Simulation summary

Compound	Space group	Case	Functional	Remark	Highest Γ-point phonon frequency [cm^-1]
orthorhombic In3As2Sb	Pmn21	-	r²SCAN	without LO-TO splitting	221
monoclinic SrGe4O9	C2	-	rigid-ion Morse (force field)	without LO-TO splitting	972
GdAlO3	R-3c	-	r²SCAN	without LO-TO splitting	775
Hg2Cu3S5	R3m	-	GGA-PBEsol	without LO-TO splitting	324
LiScCuAl	F-43m	-	r²SCAN	without LO-TO splitting	422
trigonal AlGaAsSb	P3m1	at p = 2 GPa	r²SCAN	without LO-TO splitting	339
trigonal Al4In2AsSb5	P3m1	-	GGA-PBEsol	without LO-TO splitting	343
tetragonal AgCu5Si	P4/mmm	-	GGA-PBEsol	without LO-TO splitting	365
rhombohedral GaCa2IO6	R3	-	HSE06	without LO-TO splitting	751
HfFeIrGa	F-43m	-	GGA-PBEsol	without LO-TO splitting	224
tetragonal Mo3Ta2	I4/mmm	using the W2Mo3 cell parameters	GGA-PBEsol	without LO-TO splitting	281
tetragonal In2BP3	I-4m2	-	GGA-PBEsol	without LO-TO splitting	603
rhombohedral AlIn4As4Sb	R3m	-	GGA-PBEsol	without LO-TO splitting	340
hexagonal NaBrF2	P63/mmc	-	LDA	without LO-TO splitting	544
monoclinic HgCdMn2S3Se	Pm	using the Zn2CdHgS3Se cell parameters	MACE-MPA-0 (machine-learned potential)	without LO-TO splitting	299
trigonal InNaSe2	P-3m1	-	GGA-PBEsol	without LO-TO splitting	212